Computed values

Task: estimate the r2SCAN ΔSCF on r2SCAN+rVV10 geometries result for a surface Al atom (bonded to 3 O, and to F of the adsorbate; 1.7 Å below the adsorbate-free surface's top heavy atom) beside reacted HF (split into F (on Al) and H2O (with OH from the slab, with no bond to the surface)) on hydroxylated α-Al$_{2}$O$_{3}$(0001) (5.1 terminal OH/nm², 5.1 bridging OH/nm²) (θ = 0.73 nm⁻²) (remark: its lab check passed, but had no case like this; its calibration, in a metal, may not carry over; other products may be lower).
Answer: Al 2p3/2 binding energy (referenced to the vacuum level of the adsorbate-free surface, calibrated to one measured line) 79.97 eV